Q: What does r²SCAN+U give for the (010) V3ZrO9 surface (Cc)?
A: The H2O adsorption energy at a metal or metalloid cation site is -1.16 eV, the NH3 adsorption energy at a metal or metalloid cation site is -1.63 eV and the H2O adsorption energy minus NH3 adsorption energy on a metal/metalloid cation is 0.47 eV.